First-principles data

r2SCAN with semicore states gives a Ga atom (bonded to 4 O at 1.83 to 1.89 Å) in amorphous phase of In-Ga-Zn-O with 3:1:2 cation stoichiometry (quenched sample no. 6, free of defects) (remark: such values missed their lab check; a learned potential made the glass) a ⁷¹Ga C_Q of 19.6 MHz.
rev-vdW-DF2//r2SCAN+rVV10 gives SiH4 on GaN(10-10) with full NH2 coverage of the top Ga atoms and full H coverage of the top N atoms (one per atom) (1.01 intact molecules per nm²) (remark: not checked against measurements) a binding energy to the surface (negative if bound) of -0.22 eV.
rev-vdW-DF2 on r2SCAN+rVV10 geometries predicts that the reaction Hf-O + CH3OH → Hf-OCH3 + H-O of one molecule with one Hf-O bond in HfO2 with an amorphous structure (one representative bond, d(Hf–O) = 2.2 Å, forming ∠Hf–O–Hf = 103° and 144°, attacked Hf bound to 8 O, leaving O to 3 Hf) (remark: barely checked against measurements; a learned potential made the glass; other bonds change too; probably about 0.2 eV too low, to judge by coupled cluster on molecules; the search is unsure in glasses with a metal; the attacked bond doesn't fully break) has an ETS (vs. free gas + empty glass) of 4.55 eV.
transition-state theory on rev-vdW-DF2//r2SCAN+rVV10 gives the reaction HfI4 → HfI3* + I* at a full inhibitor layer of butylphosphonic acid (bound by BuPO3H2 → PC4H10O3* + ½ H2; 5.7 per nm²), less one molecule per cell, on bare ruthenium(0001) (surface cell area 1.57 nm², p = 10 Pa) (remark: not checked against measurements; from a constrained structure, not a true saddle; includes a rearrangement of the surface; the inhibitors move aside, over an unknown barrier; the reference layer relaxed to a lower form; the top may be a constrained point on the way into the layer; with estimated vibrations) a lg(k/s⁻¹) for the reaction starting from the adsorbed state, 250 °C of -10.6.